GGA-PBEsol run on Sr2CaMoN4 in Pmn21, neutral Sr vacancy, 32-atom cell, from the pure elements finished: ΔEf = 5.73 eV
HSE run on NiAu2Sb6 in #162, neutral antimony self-interstitial (Sb_i), 27-atom cell, from the pure elements (remark: doubtful: it includes the strain energy of another functional's geometry) finished: ΔEf = 0.99 eV
BEEF-vdW run on ScCoCuIn in #216, neutral indium vacancy (VIn), 32-atom cell, from the pure elements (remark: doubtful: it includes the strain energy of another functional's geometry) finished: ΔEf = 2.32 eV
HSE run on Sr3Zn2Al7 in #12, neutral aluminum vacancy (VAl) (7-fold site), 36-atom cell, from the pure elements (remark: doubtful: it includes the strain energy of another functional's geometry) finished: ΔEf = 1.27 eV
r²SCAN run on Hf3B2Bi in P63/mmc, neutral N interstitial, 36-atom cell, from the pure elements (remark: doubtful) finished: ΔEf = -0.94 eV
r²SCAN run on ordered VMn2Ge0.5Si0.5 in #123, neutral antisite vanadium on the germanium sublattice, 32-atom cell, from the pure elements (remark: doubtful: it includes the strain energy of another functional's geometry) finished: ΔEf = -0.32 eV
PET-OMat-S (machine-learned potential) run on HfCo2Ga in #225, neutral antisite hafnium on the gallium sublattice (HfGa), 32-atom cell, from the pure elements finished: ΔEf = 0.70 eV
PET-MAD-S 1.6 (machine-learned potential) run on Ta2Nb2As5P3 in Cm, neutral As-on-P antisite (next to 3 As, 2 Nb and 1 Ta), 36-atom cell, from the pure elements finished: ΔEf = 0.26 eV
GGA-PBEsol run on Hf4AuZn3 in Pmm2, neutral Hf vacancy (next to 4 Au, 6 Hf and 3 Zn), 32-atom cell, from the pure elements finished: ΔEf = 2.52 eV
HSE run on Mg3Hf2TiN6 in #12, neutral antisite magnesium on the hafnium sublattice (MgHf), 36-atom cell, from the pure elements (remark: doubtful: it includes the strain energy of another functional's geometry) finished: ΔEf = 6.11 eV
MS1 run on GaAlSSe2 in #9, neutral selenium vacancy (VSe) (next to 2 Al and 1 Ga), 30-atom cell, from the pure elements (remark: doubtful: it includes the strain energy of another functional's geometry) finished: ΔEf = 3.25 eV
SevenNet-0 (machine-learned potential) run on Ti6CN in P-31c, neutral N-on-C antisite, 48-atom cell, from the pure elements finished: ΔEf = -1.86 eV
GGA-PBEsol run on Sn7SiGe8 in P1, neutral F interstitial, 32-atom cell, from the pure elements (remark: doubtful) finished: ΔEf = -2.61 eV
r²SCAN run on ordered YIr2Ge1.5Si0.5 in #115, neutral iridium vacancy (VIr) (site 3 of 3), 30-atom cell, from the pure elements finished: ΔEf = 1.72 eV
SG4 run on SnGe12Si in #160, neutral germanium vacancy (VGe) (site 7 of 12), 42-atom cell, from the pure elements (remark: doubtful: it includes the strain energy of another functional's geometry) finished: ΔEf = 2.36 eV
HSE run on CaIn2Bi in #123, neutral antisite calcium on the bismuth sublattice (CaBi), 32-atom cell, from the pure elements (remark: doubtful: it includes the strain energy of another functional's geometry) finished: ΔEf = 0.44 eV
HSE run on Cd7STe6 in #160, neutral tellurium vacancy (VTe) (site 5 of 6), 42-atom cell, from the pure elements (remark: doubtful: it includes the strain energy of another functional's geometry) finished: ΔEf = 2.83 eV
r2SCAN+D3(BJ)-ATM run on AuAgS4 in P2/c, neutral Ag vacancy, 24-atom cell, from the pure elements finished: ΔEf = 0.94 eV
SevenNet-0 (machine-learned potential) run on 2H-CuGaO2 in P63/mmc, neutral Cu vacancy, 32-atom cell, from the pure elements finished: ΔEf = 0.76 eV
r2SCAN+SOC run on CaMg4Rh in #51, neutral magnesium vacancy (VMg) (5-fold site), 24-atom cell, from the pure elements (remark: doubtful: it includes the strain energy of another functional's geometry) finished: ΔEf = 1.48 eV
TM run on ordered Sn0.0625Si0.9375 in #8, neutral silicon vacancy (VSi) (site 11 of 15), 48-atom cell, Sn-rich (remark: doubtful: it includes the strain energy of another functional's geometry) finished: ΔEf = 1.34 eV
mBEEF run on In5GaP4Sb2 in #21, neutral indium vacancy (VIn) (site 3 of 3), 24-atom cell, from the pure elements (remark: doubtful: it includes the strain energy of another functional's geometry) finished: ΔEf = 3.67 eV
LDA run on Al6PAs5 in #115, neutral aluminum vacancy (VAl) (site 3 of 3), 48-atom cell, from the pure elements (remark: doubtful: it includes the strain energy of another functional's geometry) finished: ΔEf = 3.61 eV
GGA-PBEsol run on In5Ga2AsSb6 in #8, neutral gallium vacancy (VGa) (next to 1 As and 3 Sb), 42-atom cell, from the pure elements (remark: doubtful) finished: ΔEf = 2.45 eV
WC run on ordered PtS0.5Se1.5, neutral sulfur vacancy (VS) (site 1 of 2) in a sheet, 36-atom cell, from the pure elements (remark: doubtful: it includes the strain energy of another functional's geometry) finished: ΔEf = 2.24 eV
GGA-PBEsol run on Cr2TiHf2N5 in #166, neutral antisite hafnium on the titanium sublattice (HfTi), 40-atom cell, from the pure elements finished: ΔEf = 0.20 eV
HSE run on CsCd4P3 in #123, neutral hydrogen at an interstitial site (H_i), 32-atom cell, from the pure elements (remark: doubtful: it includes the strain energy of another functional's geometry) finished: ΔEf = 0.93 eV
PET-OMat-S (machine-learned potential) run on YAu4Sn in #123, neutral tin vacancy (VSn), 24-atom cell, from the pure elements finished: ΔEf = 1.18 eV
r²SCAN run on TaRhCoZn in #119, neutral tantalum vacancy (VTa), 32-atom cell, from the pure elements finished: ΔEf = 3.44 eV
r²SCAN run on Ge4HfSnO8 in #10, neutral germanium vacancy (VGe) (site 1 of 2), 42-atom cell, from the pure elements finished: ΔEf = 1.63 eV
HSE run on Y3Ni8Ga in #8, neutral yttrium vacancy (VY) (next to 3 Ga, 12 Ni and 1 Y), 36-atom cell, from the pure elements (remark: doubtful: it includes the strain energy of another functional's geometry) finished: ΔEf = 1.48 eV
SevenNet-l3i5 (machine-learned potential) run on Ga3Al4BN8 in Cm, neutral Ga-on-Al antisite (site 2 of 3), 32-atom cell, from the pure elements finished: ΔEf = 1.99 eV